Simulation summary

compound; space group; case; theory; remark; result; experiment
Hf₅Ti₂C₇; P1̄; Ta incorporated on the Hf sublattice (Ta_{Hf}) (site 3 of 3), 1 of 10 replaced; MS-PBEl; -; density of states within about 0.4 eV of the Fermi level 0.151 states/eV per atom; -
L12 TaCo₃; -; Si incorporated on the Co sublattice (Si_{Co}), 1 of 24 replaced; BEEF-vdW; -; substitution energy -0.93 eV; -
potassium tantalate (KTaO₃); C2/c; -; HSE; -; "lattice constant a 11.65 Å; lattice constant b 10.66 Å; lattice constant c 5.259 Å; density 5.447 g/cm³; mean distance to the nearest neighbour 2.029 Å; β of the conventional cell 90.56 °"; KTaO3 (cubic perovskite, Pm-3m): density = 7.012 g/cm³
PtNi₂Al₃; P4/mmm; Ga incorporated on the Al sublattice (Ga_{Al}) (14-fold site), 1 of 12 replaced; GGA-PBEsol; -; substitution energy 0.52 eV; -
Zr8ZnN4; P-1; -; r2SCAN+D3(BJ)-ATM; -; density of states within about 0.4 eV of the Fermi level 0.543 states/eV per atom; -
Ga8Sn; I4/mmm; -; WC; -; calculated band gap 0.00 eV; -
Na₂AgTlF₆; R3; In incorporated on the Tl sublattice (In_{Tl}), 1 of 4 replaced; r²SCAN; doubtful; substitution energy -3.23 eV; -
Ta₂Mo₃S₁₀; -; sheet; HISS+SOC; -; work function 6.27 eV; -